Computed values

* Sr2PtZn3 (Fmmm): r2SCAN rigidity modulus 18 GPa, elastic modulus 48 GPa
* FeSi-type RuSi (P213): r2SCAN rigidity modulus 114 GPa, elastic modulus 291 GPa
* GeSiTe3 (C2/m): r2SCAN+rVV10 rigidity modulus 13 GPa, elastic modulus 32 GPa
* scheelite HoVO4: r2SCAN rigidity modulus 67 GPa, elastic modulus 177 GPa
* SrSn3Te4 (Pm): r2SCAN+rVV10 rigidity modulus 15 GPa, elastic modulus 37 GPa
* Zr4N5 (C2/m): r2SCAN rigidity modulus 123 GPa, elastic modulus 311 GPa
* Au2HgIn2Sn (R3m): r2SCAN rigidity modulus 14 GPa, elastic modulus 40 GPa
* PdTiF6 (R-3): r2SCAN rigidity modulus 22 GPa, elastic modulus 49 GPa